Simulation summary

r2SCAN run on tetragonal RuGaAl [P4/nmm, #129] finished: mean atomic volume = 14 Å^3/atom
r2SCAN run on monoclinic BaSrLuH7 [C2/c, #15] finished: ΔE_f = -0.6 eV per atom
HSE06 run on Ag2Al2TeS3 [C2] finished: computed bandgap energy = 2.6 eV
r2SCAN run on rhombohedral Zr3C2Bi2 [R-3m, #166] finished: ΔE_f = -0.8 eV per atom
r2SCAN+rVV10, against HSE06's band edges run on monoclinic Bi2MgTe4 [C2/m, #12], Mg_Bi finished: donor ionization energy = 1.32 eV, defect acceptor level above the valence band edge = 0.06 eV, min(E_T − E_V, E_C − E_T) for the deepest defect level = 0.06 eV
r2SCAN run on rock salt TiN [Fm-3m, #225] finished: B_0 = 297 GPa [expt.: bulk modulus = 270 GPa (polycrystal, 298 K)]
r2SCAN+rVV10 run on hexagonal CsLa2Y2Te5 [P63/mmc, #194] finished: B_0 = 45 GPa
r2SCAN run on tetragonal BaLaZr3Ru2SnS(001) [P4/nmm, #129] finished: electron work function = 1.4 eV
r2SCAN run on scheelite-type YVO4 [I41/a] finished: crystallographic density D_x = 4.78 g/cm³, energy above the lowest-energy combination of other phases = 24 meV/atom, atomisation energy per atom = 6.63 eV per atom [expt.: YVO4 (I41/amd): density = 4.22 g/cm³ (298 K)]
r2SCAN run on tetragonal Cs2AgScI6 [I4/m, #87] finished: net magnetization = 0.0 μ_B/atom
PBEsol run on TiTe [P-6m2] finished: net magnetization = 0.0 μ_B/atom
r2SCAN run on orthorhombic Y7Rh2Te2 [Imm2, #44] finished: ΔE_f = -1.0 eV per atom